Computed values

Calculations on MgZr2Rh3 (P4/mmm) with r²SCAN yield a ΔEf of -0.81 eV atom⁻¹.

Calculations on HoAgS2 (P43212) with r²SCAN yield a ΔEf of -1.56 eV atom⁻¹.

Calculations on CaCoTa₂N₄ (Cmcm) with r²SCAN yield a ΔEf of -1.09 eV atom⁻¹.

With r²SCAN, we obtain for Sr₄TiOsO₈ (Cmmm) a ΔEf of -2.82 eV atom⁻¹.

With r²SCAN, we obtain for SrAg₃Ge (P4/nmm) a ΔEf of -0.26 eV atom⁻¹.

Calculations on BaCaAgZn (F4̄3m) with r²SCAN yield a ΔEf of -0.17 eV atom⁻¹.

Calculations on Pt₂PdSb (P4/mmm) with r²SCAN yield a ΔEf of -0.21 eV atom⁻¹.

With r²SCAN, we obtain for Sr₃Mg₃Ga₂ (Pnma) a ΔEf of -0.25 eV atom⁻¹.

With r²SCAN, we obtain for YPt3Ga2 (P6/mmm) a ΔEf of -0.97 eV atom⁻¹.

With r²SCAN, we obtain for Cu₂O(SO₄) (Pnnm) a ΔEf of -1.05 eV atom⁻¹. Experiment gives Cu2O(SO4) (C2/m) a formation enthalpy of -927.6 kJ/mol (298 K).

With r2SCAN+rVV10, we obtain for TlAu₃O₆ (C2/m) a ΔEf of -0.40 eV atom⁻¹.

With r²SCAN, we obtain for Ra₂BiTaO₆ (C2/m) a ΔEf of -2.71 eV atom⁻¹.

With r²SCAN, we obtain for Cu₄Au₃Al₄ (I4/mmm) a ΔEf of -0.27 eV atom⁻¹.

Calculations on FeVTe3 (P21/m) with r2SCAN+rVV10 yield a ΔEf of -0.30 eV atom⁻¹.

With r2SCAN+rVV10, we obtain for TlPbCuBr4 (P21/m) a ΔEf of -0.81 eV atom⁻¹.

Calculations on KZnPO₄ (Pna2₁) with r²SCAN yield a ΔEf of -2.31 eV atom⁻¹.

Calculations on LaCoGe₃ (I4mm) with r²SCAN yield a ΔEf of -0.57 eV atom⁻¹.

Calculations on C₈H₁₅N₃S (P1̄) with r2SCAN+rVV10 yield a ΔEf of -0.12 eV atom⁻¹.

Calculations on C₇H₈O₃ (P1̄) with r2SCAN+rVV10 yield a ΔEf of -0.34 eV atom⁻¹.

Calculations on LiMgPS4 (I-4) with r²SCAN yield a ΔEf of -0.98 eV atom⁻¹.

Calculations on CaAg2Al5 (Immm) with r²SCAN yield a ΔEf of -0.19 eV atom⁻¹.

With r2SCAN+rVV10, we obtain for C₆H₁₂N₂O₄ (P2₁) a ΔEf of -0.51 eV atom⁻¹.

Calculations on Pd₆CuAg₂ (Fmmm) with r²SCAN yield a ΔEf of -0.03 eV atom⁻¹.

Calculations on Cu4O(SeO3)3 (P-1) with r²SCAN yield a ΔEf of -0.79 eV atom⁻¹.